{"formula": "NH3 adsorbed on Ru(0001) precovered with 1.3 hfac per nm²", "case": "1.59 nm² cell, hfac: hexafluoroacetylacetonate", "xc": "rev-vdW-DF2", "q_Bader(ads) [e]": 0.20, "work function change upon adsorption, ΔΦ [eV]": -0.28, "highest-frequency harmonic mode of the adsorbate [cm⁻¹]": 3432}
{"formula": "V2N", "sg": "P-31m", "case": "Fe atom occupying a N lattice site (Fe_N), lowest of the nonequivalent sites, elemental-reference or zero-vacancy-energy bounds for the rich limits, equilibrium with other compounds disregarded", "xc": "PBEsol on r2SCAN geometries", "remark": "not checked against measurements", "heat of solution of bulk iron at the V-rich limit [eV]": 2.28, "heat of solution of bulk iron at the N-rich limit [eV]": 5.65}
{"formula": "ordered Hf0.5Zr0.5O2", "sg": "Pc", "case": "Ti–C complex (Ti_Hf–C_O), polar orthorhombic phase, Hf and Zr in alternate (001) planes, charge +1, spin 1/2, on the O site with 2 Hf and 1 Zr at a mean 2.11 Å, about C1 symmetry, nucleus: Hf with 6 O at 2.10 to 2.29 Å and 1 C at 2.29 Å, 2.29 Å from the atom with the most spin", "xc": "HSE", "remark": "hardly checked against measurements for such a metal; this charge is never the stable one; the isotropic part lacks core polarization", "¹⁷⁷Hf principal hyperfine coupling constant (smallest in magnitude) [MHz]": 48.8, "¹⁷⁷Hf principal hyperfine coupling constant (middle by magnitude) [MHz]": 50.4, "¹⁷⁷Hf A-tensor eigenvalue of largest magnitude [MHz]": 74.5}
{"formula": "ferroelectric orthorhombic (Pca2_1) Hf0.5Zr0.5O2(001) sandwiched between short-circuited Si-terminated CoSi2(001) electrodes", "case": "8 cation planes thick, ordered alloy, fluorite-type CoSi2 strained to fit the film, abrupt single-domain model, polarization counted from cubic fluorite, with 1/2 F added for each outermost cation at its top interface", "xc": "RPBE on r2SCAN+rVV10 geometries", "remark": "not checked against measurements; the electrode is strained by up to 5.1%; an electrode reconstructed; such voltages were far off in lab checks, mostly with the wrong sign", "top-minus-bottom electron barrier asymmetry at D = 0, expressed as a voltage [V]": -0.01}
{"formula": "amorphous 10:1:1 indium-gallium-zinc oxide", "case": "In atom (bonded to 6 O at 2.06 to 2.61 Å), defect-free quenched configuration #5", "xc": "r2SCAN with semicore states", "remark": "such values missed their lab check, which had only other elements; a learned potential made the glass", "quadrupole coupling constant C_Q of ¹¹⁵In [MHz]": 272}
{"formula": "otherwise H-covered Si(001)-2×1", "case": "band of the Ge-Si stretch of SiH3 bonded to Ge (one mode per cell) at the reacting site after the step SiH3Cl(g) → SiH3* + Cl* (at the two atoms of one dimer (bare Ge and bare Ge)), 2.4 nm² cell", "xc": "rev-vdW-DF2", "remark": "the product may have lower forms", "average length of the stretching bonds [Å]": 2.395}
{"formula": "the gas-phase protolysis VOCl3 + (CH3)2NNH2 → VO(CH3N(CH3)NH)Cl2 + HCl", "xc": "r2SCAN-D4//ωB97X-D3(BJ)", "remark": "the same calculation in ωB97M-V missed its lab check on activation energies", "298 K activation enthalpy for the singlet channel measured from the separated-reactant asymptote [kJ mol⁻¹]": -20.7}
{"formula": "free-standing Hf0.5Zr0.5O2 slab (parent phase: monoclinic P21/c, orientation: (001), cation layers: 6)", "case": "2×1 lateral cell, Hf and Zr alternating plane by plane, bare surfaces, 2 La on Hf sites and 1 O vacancy per 53 Å² cell, dopants in the second cation layer in from the face with the lower vacuum level before doping", "xc": "r2SCAN on r2SCAN+rVV10 geometries", "remark": "not checked against measurements; the doped film is only metastable", "La solution energy with hexagonal La2O3 as reactant and monoclinic HfO2 as product [eV per La]": 0.499, "Δ(ΔE_vac) on doping (higher minus lower vacuum-level face of the undoped film) [eV]": 0.82}
{"formula": "amorphous indium gallium oxide with an atomic In:Ga ratio of 1:5", "case": "O atom (bonded to 2 In and 2 Ga; 2.45 Å from the defect) at interstitial H (charge -1; as H on metal; nearest metals In at 1.8 Å, In at 2.0 Å, Ga at 2.8 Å, Ga at 2.8 Å and In at 3.2 Å)", "xc": "r²SCAN", "remark": "such values missed their lab check; a learned potential made the glass; usually not the lowest form at this charge; includes a lasting rearrangement of the glass", "¹⁷O NMR quadrupolar coupling parameter C_Q [MHz]": 4.54, "quadrupolar asymmetry": 0.50}
{"formula": "amorphous indium gallium oxide with an atomic In:Ga ratio of 1:2", "case": "Ga atom (neighbours O at 1.83, 1.85, 1.89 and 1.91 Å; nearest metal Ga at 3.04 Å; 3.76 Å from the defect) at an O vacancy (charge +2; the missing O was bonded to 1 In and 2 Ga; nearest metals In at 2.1 Å, Ga at 2.2 Å, Ga at 2.4 Å, Ga at 3.0 Å and Ga at 3.7 Å)", "xc": "r2SCAN ΔSCF", "remark": "not checked against measurements; a learned potential made the glass; includes a lasting rearrangement of the glass; without the cell's charged background, about 0.2 eV higher per unit of positive charge", "gallium 2p core-level binding energy minus its mean value in the film without defects [eV]": 0.47}
{"formula": "monoclinic ZrO2", "sg": "P21/c", "case": "Cl on O's site next to Y on Zr's site, charge +1, spin 1/2, on the O site with 3 Zr at a mean 2.09 Å, about C1 symmetry, nucleus: Zr with 7 O at 2.04 to 2.28 Å, 2.21 Å from the atom with the most spin", "xc": "DD-PBE0 on HSE06 geometries", "remark": "this charge is never the stable one; the isotropic part lacks core polarization", "b(⁹¹Zr) (axial hf coupling, A∥ = a + 2b) [MHz]": 0.46}
{"formula": "bare RuO2(110)", "case": "ordered monolayer of C6H6O (R-OH → RO* + H*, R = phenyl, H* on a surface anion)", "xc": "BEEF-vdW on rev-vdW-DF2 geometries", "remark": "this kind of calculation missed its lab check; r2SCAN+rVV10's magnetism here may be an artefact; at one density or more, without spin, though the layer may be magnetic", "most stable coverage by energy per molecule (among 2.55, 3.4 and 5.1) [molecules/nm²]": 2.55}
{"formula": "amorphous 1:2:1 indium-gallium-zinc oxide", "case": "O atom (bonded to 2 Ga and 1 Zn; 3.36 Å from the defect) at interstitial H (charge +1; as a hydroxyl; nearest metals Ga at 2.3 Å, Ga at 2.6 Å, In at 2.7 Å, Ga at 2.8 Å and In at 3.0 Å)", "xc": "r²SCAN", "remark": "such values missed their lab check; a learned potential made the glass", "¹⁷O NMR quadrupolar coupling parameter C_Q [MHz]": 4.15, "quadrupolar asymmetry": 0.77}
{"formula": "Ge", "sg": "Fd-3m", "case": "H interstitial at the 90° Shockley partial dislocation, Burgers vector 1/6⟨112⟩, line along ⟨110⟩, glide plane (111), core structure: glide set, with the single-period reconstruction, one defect per 16.1 Å of line", "xc": "HSE06 on r2SCAN geometries", "remark": "not checked against measurements; an electronic state is unsure", "most stable charge state at the dislocation core with the Fermi level at mid-gap [e]": -1, "equilibrium charge state q in the bulk for E_F = E_VBM + E_g/2 [e]": 1, "charge transition level ε(0/-1) at the dislocation core, relative to the bulk VBM [eV]": 0.21, "Fermi level above the bulk VBM at which the defect in the bulk changes between charge states +1 and -1 [eV]": 0.47}
{"formula": "ZrSi2", "sg": "Cmcm", "case": "randomly placed C atoms on Si sites, 5.9 per 100 lattice sites, or 9% of the Si sites", "xc": "GGA-PBEsol", "smallest nearest-neighbour separation between carbon atoms [Å]": 2.61, "minimum interatomic distance r_min for C-Zr pairs [Å]": 2.17, "minimum interatomic distance r_min for C-Si pairs [Å]": 1.88, "smallest nearest-neighbour separation between zirconium atoms [Å]": 3.17, "minimum interatomic distance r_min for Zr-Si pairs [Å]": 2.59, "smallest nearest-neighbour separation between silicon atoms [Å]": 2.35}
{"formula": "β-Si3N4", "case": "Ge–C complex (Ge_Si–C_Si), total magnetic moment 1 μB for q = +1 and 0 μB for q = 0, metastable configuration at q = 0", "xc": "HSE", "remark": "such values missed their lab check", "Franck–Condon shift d_FC in charge state 0, from the geometry of charge state +1 [eV]": 1.54}
{"formula": "EtCpH adsorbed on Rh(100)", "case": "EtCpH: 1-ethylcyclopentadiene", "xc": "r2SCAN+rVV10//rev-vdW-DF2", "remark": "the same calculation in rev-vdW-DF2 missed its lab check on binding energies", "harmonic Gibbs free energy of adsorption at 10 Pa and 200 °C [eV]": -1.72, "harmonic Gibbs free energy of adsorption at 10 Pa and 300 °C [eV]": -1.42, "harmonic Gibbs free energy of adsorption at 10 Pa and 400 °C [eV]": -1.13}
{"formula": "amorphous gallium zinc oxide with an atomic Ga:Zn ratio of 2:1", "case": "Zn atom (bonded to 4 O at 1.87 to 2.10 Å), defect-free quenched configuration #7", "xc": "LAK on r2SCAN geometries", "remark": "such values missed their lab check; a learned potential made the glass", "⁶⁷Zn quadrupolar coupling constant C_Q [MHz]": -24.0}
{"formula": "SiH2Cl on the Co/Si-terminated (100) surface of CoSi at an initial PF3 coverage of 4.3 nm⁻²", "case": "surface cell area 1.17 nm²", "xc": "RPBE//rev-vdW-DF2", "remark": "the same calculation in rev-vdW-DF2 missed its lab check on clean surfaces", "energy of formation from SiH4(g), HCl(g) and H2(g) [eV]": -0.51, "ΔΔE_ads vs. clean surface (positive = weaker binding) [eV]": 0.87}
{"formula": "protolytic elimination of HF from SiF4 + CH3CH2OH to form SiF3OCH2CH3 in the gas phase", "xc": "ωB97X-D3(BJ)", "interatomic distance R(Si-O) of the newly created bond in the first product [Å]": 1.60, "Mayer bond order of the new Si-O bond in the first product": 1.30, "q_Hirshfeld(Si) in product 1 [e]": 0.64, "length of the newly formed H–F bond in the second product [Å]": 0.93, "Mayer bond index for the H-F bond formed in the second product": 0.97}
{"formula": "reaction Cu(hfac)(cod)* → Cu(cod)* + hfac* on Al-terminated θ-CuAl2(001) precovered with 13.7 H per nm²", "case": "1.83 nm² cell, cod: 1,5-cyclooctadiene, hfac: hexafluoroacetylacetonate", "xc": "rev-vdW-DF2", "remark": "this method missed its lab check on clean surfaces' barriers; the surface itself rearranges; the layer rearranges into a higher form than its reference, and a lower one may exist; an adsorbed state may be short-lived; it may split as it lands; the barrier may be too high, as the path starts above the reactants' lowest state; the saddle has no imaginary mode on a rigid slab; may include a further rebuilding of the surface", "forward activation barrier from the adsorbed reactant [eV]": 0.55}
{"formula": "clean Pt(111) surface", "case": "surface Pt atom (bonded to 9 Pt, and to W of the adsorbate; 0.3 Å above the adsorbate-free surface's top heavy atom) beside the adsorbed product of the step WF6 → WF5* + F*, θ = 0.94 nm⁻²", "xc": "RPBE ΔSCF on r2SCAN+rVV10 geometries", "remark": "its lab check passed, but had no case like this; the program warned about the relaxation's electronic state; the product may have lower forms", "Pt 4f7/2 BE (vs. E_F, one-point calibration to experiment) [eV]": 71.73, "Pt 4f7/2 chemical shift referenced to the substrate's own Pt 4f7/2 line [eV]": 0.67}
{"formula": "amorphous In-Ga-Zn oxide (In:Ga:Zn = 3:1:1)", "case": "H atom (neighbours Zn at 1.61 Å (which has 3 O), In at 1.86 Å (4 O); nearest O at 2.13 and 2.73 Å) at interstitial H (charge -1; as H on metal; nearest metals Zn at 1.6 Å, In at 1.9 Å, In at 3.0 Å, In at 3.4 Å and In at 3.5 Å)", "xc": "LAK on r2SCAN geometries", "remark": "such values missed their lab check, which had only other elements; a learned potential made the glass; usually not the lowest form at this charge", "²H quadrupolar coupling constant (C_Q) [MHz]": 0.074, "quadrupolar asymmetry": 0.37}
{"formula": "reaction cyclo[CCCHCHCH]* → CCHCHCHC* on Al-terminated D023-ZrAl3(110)", "xc": "harmonic transition-state theory on RPBE//rev-vdW-DF2", "log10 of the rate constant of the forward reaction in s⁻¹ at 200 °C": 3.5, "log10 of the rate constant of the forward reaction in s⁻¹ at 300 °C": 5.3, "log10 of the rate constant of the forward reaction in s⁻¹ at 400 °C": 6.5, "log10 k_r (s⁻¹) for the reverse reaction at 300 °C": 10.3}